Simulation summary

NaYAsBr (P4/mmm, no. 123) by CHGNet 0.3.0 (machine-learned potential) -> wavenumber of the lowest-lying optical phonon at the Brillouin zone centre (negative if imaginary) 47.55 1/cm
HfZr2TiN4 (C2/m, no. 12), +1% uniaxial strain along [001] by DFT-r2SCAN -> longest center-to-vertex distance in the Hf coordination polyhedron 2.220 Å, average lateral strain -0.264 %
RbKMnF4 (I4mm) by DFT-PBE -> directionally averaged hole effective mass (harmonic mean) 1.210 m_e, maximum local spin moment 4.463 μB
GdGa2AlO6 (Cm) by DFT-PBE -> average volume per atom 12.3 Å^3/atom
B2 TiCo (Pm-3m) by DFT-PBE -> net magnetization 0.44 μB per atom
Cs2PbF6 (Fm-3m, no. 225), at 0.5 GPa by DFT-r2SCAN (remark: doubtful) -> directionally averaged hole effective mass (harmonic mean) 5.585 m_e
Mg2LaNi9 (R-3m, no. 166), -1% biaxial strain in the (0001) plane by DFT-PBEsol -> length of lattice vector a 4.785 Å, unit cell dimension c 23.59 Å, mass per unit volume 7.621 g/cc, mean nearest-neighbor separation 2.479 Å, shortest center-to-vertex distance in the Ni coordination polyhedron 2.366 Å, longest center-to-vertex distance in the Ni coordination polyhedron 2.449 Å; vs experiment: unstrained Mg2LaNi9 (R-3m): a = 4.924, c = 23.875 Å (single crystal XRD), density 7.11 g/cm³
Ge9Si (I-4m2, no. 119), +0.75% shear strain between [100] and [001] by DFT-PBE -> E_strain 0.214 meV per atom, shearing stress 0.402 GPa
Li4FeCo3O8 (R-3m, no. 166) by DFT-PBE -> E_f -1.52 eV per atom
HfSSe, sheet by DFT-PBE -> me* 0.39 m_e
hafnium titanate (P21, no. 4), +1% uniaxial strain along [001] by DFT-r2SCAN -> length of lattice vector a 4.957 Å, b 5.013 Å, unit cell dimension c 5.185 Å, mass per unit volume 7.589 g/cc, mean nearest-neighbor separation 1.985 Å, shortest center-to-vertex distance in the O coordination polyhedron 1.875 Å; vs experiment: unstrained HfTiO4 (Pbcn): density 7.21 g/cm³
TaNbS4 (P-3m1, no. 164) by PBE+D3(BJ) -> density of states within about 0.4 eV of the Fermi energy 0.467 states/eV per atom
SrNb2C2 (P2/m, no. 10), +1% biaxial strain in the (010) plane by TPSS -> density of states within about 0.2 eV of the Fermi energy 0.585 states/eV per atom
B3NAs2 (Imm2, no. 44) by WC (remark: doubtful: the gap is so narrow that the bands may be inverted) -> directionally averaged hole effective mass (harmonic mean) 0.252 m_e
HfZr3O8 (P-4m2, no. 115) by DFT-PBE -> length of lattice vector a 3.610 Å, unit cell dimension c 10.51 Å, mass per unit volume 7.034 g/cc, mean nearest-neighbor separation 2.074 Å, shortest center-to-vertex distance in the Hf coordination polyhedron 2.074 Å, longest center-to-vertex distance in the Hf coordination polyhedron 2.074 Å
BaSnN3 (Pm-3m, no. 221) by DFT-PBE -> average volume per atom 15.8 Å^3/atom
ZrSi5N8 (Pm, no. 6), on the lattice of GeSi5N8 by DFT-PBE -> mean nearest-neighbor separation 1.728 Å, mean distance between the zirconium site and the 4 closest atoms 1.958 Å
NiAs-type CrSb (P63/mmc) by DFT-PBE -> wavenumber of the lowest-lying optical phonon at the Brillouin zone centre (negative if imaginary) 131.1 1/cm
yttrium pyrosilicate (C2/m, no. 12), on the lattice of Sc2Si2O7 by B3LYP -> calculated band gap Eg 7.36 eV
K3NbO8 (I-42m, no. 121) by PET-OMAD-S (machine-learned potential) -> average volume per atom 15.0 Å^3/atom
ScTaBi2Cl2 (P2/m, no. 10) by PBE+D3(BJ) -> density of states within about 0.2 eV of the Fermi energy 0.507 states/eV per atom
ZrSi2O6 (C222, no. 21), +2.4% biaxial strain in the (001) plane, other dimensions held by HSE06@PBE -> calculated minimum direct band gap 6.867 eV
TiVSiGe (Pm, no. 6), -0.8% biaxial strain in the (010) plane by DFT-PBEsol -> length of lattice vector a 2.778 Å, b 3.699 Å, unit cell dimension c 5.601 Å, mass per unit volume 5.906 g/cc, mean nearest-neighbor separation 2.510 Å, shortest center-to-vertex distance in the Ge coordination polyhedron 2.544 Å
ZrGe2O6 (C222) by DFT-PBE -> E_f -2.14 eV per atom